First-principles data

[r2SCAN+rVV10] dimer-reconstructed Si(100)-(2×1) surface with each dimer atom capped by one Br, lateral cell area of 1.18 nm²: valence band edge of the top half of the slab, referenced to the vacuum level = -5.92 eV, E_CBM − E_vac for the slab's top half = -4.67 eV
[HSE06//r2SCAN+rVV10] initially bare anatase TiO2(001), after adsorbing 1.6 HBr per nm², 1.28 nm² cell (remark: a rebuilt layer, which a real surface needn't reach; the starting surface has a lower form): valence band edge of the top half of the slab, referenced to the vacuum level = -8.27 eV, E_CBM − E_vac for the slab's top half = -5.02 eV